r2SCAN+U predicts that CeRb3F6 in Fm-3m, no. 225 has a rubidium 4p occupation number per atom of 6.0, an occupied Rb 4p band center relative to the valence band maximum of -12.46 eV, a cerium 5d occupation number per atom of 1.0, an occupied Ce 5d band center relative to the valence band maximum of -6.14 eV, a cerium 4f occupation number per atom of 1.2 and an occupied Ce 4f band center relative to the valence band maximum of -0.57 eV.

r²SCAN predicts that CsNiC2N2Cl in I4/mmm, no. 139 has a cesium 5p occupation number per atom of 6.0, an occupied Cs 5p band center relative to the valence band maximum of -7.53 eV, a nickel 3d occupation number per atom of 8.4, an occupied Ni 3d band center relative to the valence band maximum of -2.05 eV, a carbon 2p occupation number per atom of 2.5 and an occupied C 2p band center relative to the valence band maximum of -4.57 eV.